Calculated properties

- amorphous Ga-Zn mixed oxide with a molar Ga-to-Zn ratio of 5:1, Ga atom (neighbours O at 1.88, 1.93, 2.04 and 2.19 Å; H at 1.71 Å; nearest metal Ga at 2.67 Å; 1.71 Å from the defect) at an O vacancy holding one H (charge 0; as H on metal; the missing O was bonded to 2 Ga and 1 Zn; nearest metals Ga at 1.8 Å, Zn at 2.0 Å, Ga at 2.2 Å, Ga at 2.6 Å and Ga at 2.8 Å): DFT-r2SCAN (remark: not checked against measurements; a learned potential made the glass; it may ionize in a larger cell; this method's Ga and In couplings were 30 to 70% too small in two measured radicals; the isotropic part lacks core polarization; this form is never the stable one in HSE06) A_iso(⁶⁹Ga) 399 MHz, smallest-magnitude principal value of the ⁶⁹Ga hyperfine tensor 377 MHz, ⁶⁹Ga hyperfine coupling Ayy (intermediate-magnitude principal value) 378 MHz, ⁶⁹Ga hyperfine principal value (largest in magnitude) 443 MHz